Computed values

We ran PBEsol on HSE06 geometries on N on the Ga site (N_Ga) in alpha-GaN (charge +3, spin 1/2, about Cs symmetry, nucleus: N with 3 N at 1.30 to 1.39 Å, part of the defect, 2.92 Å from the atom with the most spin) and found that its ¹⁴N isotropic hyperfine coupling constant is 1.63 MHz, its b(¹⁴N) in A∥ = a + 2b is 0.72 MHz, its ¹⁴N quadrupole coupling constant e²qQ/h is -1.21 MHz and its spin-up minus spin-down electron count in the atom's Voronoi cell is 0.013 electrons. When the fourth transition state in the aqueous cleavage of the Si-Ge bond of Si(OSiH3)(GeH3)2-GeH3 (a cluster model of SiGe under its native oxide) by HF2⁻ (3 further explicit waters, etchant at 1 mol/L, associative path; at this point: 2 H transfers) is calculated with B3LYP-D4/C-PCM, the Si(central)–Ge(leaving) bond length is 4.868 Å and the abs(ν_imag) is 146 1/cm. We ran LDA on r2SCAN+rVV10 geometries on a T-phase (P42/nmc) HfO2 (101) film with 6 layers of metal ions and vacuum on both sides (3.6 × 3.6 × 5.2 Å cell setting, bare surfaces, 2 Hf replaced by In in the 2nd cation layer and 1 O removed from the slab per 45 Å² cell) (remark: the same calculation in r2SCAN+rVV10 missed its lab check; the doped film is only metastable; the doped film is only metastable with the dopants in the middle) and found that its segregation energy from the film's middle (negative if favorable) is -0.736 eV per In. We ran PBEsol + Boltzmann transport with a constant mean free path on Nb2AlC MAX phase (relaxed using the r2SCAN functional) (remark: the same calculation in r2SCAN missed its lab check; so anisotropic that a polycrystal's value can lie far from the mean) and found that its ordinary R_H at 295 K (H ∥ a, low-field limit, negative if electron-like) is -2.23 ×10⁻¹⁰ m³/C, its low-field ordinary Hall coefficient R_H at 295 K for B ∥ c is -0.805 ×10⁻¹⁰ m³/C and its directional mean of the ordinary Hall coefficient for ω_cτ ≪ 1 at 295 K (R_H < 0 for electrons) is -1.76 ×10⁻¹⁰ m³/C. We ran HSE06 on r2SCAN+rVV10 geometries on a free-standing (011) film of 8 cation layers cut from polar orthorhombic (Pca21) ZrO2 (polar axis c, at -1.5% biaxial strain, with 1 × (OH⁻ added on the positive face and H⁺ added on the negative face) per 37 Å² cell) (remark: not checked against measurements; sensitive to the arrangement of H; the k-mesh can miss a band edge) and found that its bulk-referenced electron affinity (positive polarization face) is 2.45 eV and its E_vac − E_CBM(bulk) at the negative polar face is 1.40 eV. When a substitutional Ga impurity (Ga_Si) in diamond cubic Si (q = -1) is calculated with PBEsol (partly with r2SCAN force constants) + T-matrix (remark: not checked against measurements), the resonant frequency of phonon–defect scattering is 2.8 THz. When C at the Se position (C_Se) in ordered GeSe0.75S0.25 in P-1 (alloy with ordered site occupancy, 2i crystallographic site with 3 adjacent germanium atoms, 2.57 Å away on average) is calculated with DD-RSH-CAM (remark: may be too deep), the charge-state transition level (2-/-) referenced to the VBM is 0.47 eV and the charge-state transition level (2-/-) under the CBM is 0.96 eV. When the reaction OH* + Si(nBu)(OH)3 → C4H11O3Si* + H2O (Si(nBu)(OH)3 = butyltrihydroxysilane) on methylated a-SiO2 slab modeling SiOCH, bearing 2.8 Si-CH3 groups and 1.4 OH groups per nm² (1.45 nm² surface unit cell) is calculated with r2SCAN+rVV10 (remark: not checked against measurements; one patch of a glass that a learned potential made; the slab may have a lower form), the reaction energy from the separated reactants to the adsorbed products is -0.94 eV, the reaction energy including product desorption, relative to the separated reactants is -0.64 eV and the desorption energy E_des of the gas-phase product is 0.31 eV. We ran HSE on the C–vacancy complex (C_O–V_O) in m-HfO2 (at the energy minimum of the migration path) (remark: not checked against measurements) and found that its defect relaxation volume for q = 0 is 4.4 Å³. When a C atom (bonded to H and 2 C, and to Mo of the surface; C-C 1.43 to 1.45 Å, C-surface Mo 2.58 Å) of intact adsorbed aniline on clean Mo(110) surface (θ = 0.89 nm⁻²) is calculated with PBEsol ΔSCF on r2SCAN+rVV10 geometries (remark: its lab check passed, but had no case like this), the C 1s core-level binding energy relative to E_F (calibrated against one experimental peak) is 284.72 eV. When the gas-phase dissociative electron attachment e⁻ + ZnMeI → ZnMe⁻ + I is calculated with PBE0-D3(BJ)//ωB97X-D3(BJ) (remark: not checked against measurements), the thermodynamic threshold (T = 0 K) is 2.71 eV. We ran ωB97X-D3(BJ) on the transition state of the gas-phase reaction Si(CH3)3(NHSi(CH3)3) + SiF(OH)(OSiH3)2 → Si(CH3)3(OSiF(OSiH3)2) + Si(CH3)3(NH2) (singlet path; second reactant: a molecular model of a silanol beside a fluoride; surface modeled: silica) and found that its interatomic distance R(Si-N) of the cleaving bond is 1.89 Å, its Mayer bond order (MBO) of the Si–N bond being broken is 0.78, its interatomic distance R(H-O) of the cleaving bond is 1.74 Å, its Mayer bond order (MBO) of the H–O bond being broken is 0.09, its forming Si–O bond length is 2.29 Å and its Mayer bond order of the forming Si-O bond is 0.31. We ran r2SCAN+rVV10 on AlEt3 adsorbed on bare Pt(111) (coverage 0.94 per nm², reacted: split into AlC2H5 (on Pt) and 2 × C2H5 (on Pt), 2 Al-C bonds opened) (remark: this method missed its lab check; counts from the monomer, though the vapour can be largely dimers; other products may be lower) and found that its energy change on reactive adsorption of the gas-phase molecule (negative if exothermic) is -4.62 eV. We ran HSE06 (partly with r2SCAN force constants) + T-matrix and Boltzmann transport on Cu at the C position (Cu_C) in 4H-SiC (4H, C(k) site, neutral charge state, 3 unpaired electrons, defect concentration 1×10²⁰ cm⁻³, directionally averaged) (remark: the same calculation in r2SCAN missed its lab check; leaves out scattering by the defect's spin or reorientation; from a small supercell, whose images affect the defect strongly) and found that its LTC at 300 K with the defect modelled solely by its mass difference ΔM is 231 W/(m·K) and its lattice thermal conductivity κ_L at 300 K including only the force-constant perturbation of the defect is 234 W/(m·K). When the 180° domain wall on (010) in polar orthorhombic (Pca21) Zr0.986Si0.014O2 (with the tetragonal pattern kept and the polar layers in register, one random arrangement of 216 sites) is calculated with PBEsol on r2SCAN+rVV10 geometries (remark: not checked against measurements; a lower form on the path isn't counted), the areal energy density of the domain wall is 227 mJ/m². We ran HSE on a peroxide-type STH defect (q = +2) in a-Ga2O3 (sites at the valence band top, averaged) (remark: a learned potential made the glass; not checked against measurements, and a related check on crystals missed) and found that its charge-state transition level (0/2+) under the CBM is 2.42 eV and its charge-state transition level (0/2+) referenced to the VBM is 1.11 eV.